Computed values

| Formula | System | Method | Remark | Ionization energy [eV] |
|---|---|---|---|---|
| S2Zr | 2D sheet, with the lattice vectors of TiS2 | HSE06 | - | 6.27 |
| Ga6S3Se2Te | 2D sheet, ε = +1.6% along the shortest lattice translation, zero transverse strain | r2SCAN | doubtful | 6.22 |
| Se2W | 2D sheet, +3% in-plane biaxial strain | PBE | - | 5.23 |
| GeSSe | sheet, -0.8% biaxial strain in its plane | r2SCAN | doubtful | 5.87 |
| MoS4W | 2D sheet | PBEsol | - | 5.82 |
| CuTe2Cl | sheet, +1.2% biaxial strain in its plane | PBEsol | - | 5.13 |
| MoS2Te2W | 2D sheet, +1.2% in-plane biaxial strain | HSE06@PBE | - | 5.21 |
| GeS | 2D sheet, +1.2% in-plane biaxial strain | PBE | doubtful: it relaxed to a cell whose proportions differ from the given one's by over 8% | 5.14 |
| SeSn | 2D sheet | r2SCAN | - | 4.68 |
| BiTeCl | sheet, -1.6% uniaxial strain along a shortest lattice vector | SCAN | doubtful | 6.04 |
| HfS8Sn3 | 2D sheet | PBEsol | - | 6.55 |
| In6S5Te | 2D sheet | PBE | doubtful | 6.30 |
| Bi2GeSTe3 | 2D sheet | HSE06@PBE | doubtful | 5.39 |
| SnPtSe4 | sheet | PBE0@PBE | - | 6.42 |
| GeP | sheet, +1% biaxial strain in its plane | r2SCAN | - | 5.87 |
| Se4SnZr | 2D sheet, +6% in-plane biaxial strain | r2SCAN | - | 6.47 |
| Ga2SeTe | 2D sheet | HSE06@PBE | doubtful | 5.88 |
| Mo3S6Se2Ti | 2D sheet | HSE06 | doubtful: the step to a band edge, which was taken from another method's bands, may not hold here | 6.11 |
| B2NP | 2D sheet | AM05 | - | 4.91 |
| Bi4GeSnTe8 | 2D sheet | RPBE | doubtful | 5.10 |
| SnSSe | sheet, +1.5% uniaxial strain in its plane, at right angles to a shortest lattice vector | r2SCAN | doubtful | 6.70 |
| SSeW | 2D sheet, -1% in-plane biaxial strain | r2SCAN+SOC | doubtful | 5.01 |
| MoTe4W | 2D sheet, uniaxial strain of +1.5% parallel to the shortest primitive vector | PBE | - | 4.82 |
| Al2BN3 | 2D sheet, -2% in-plane biaxial strain | HSE06@PBE | - | 6.18 |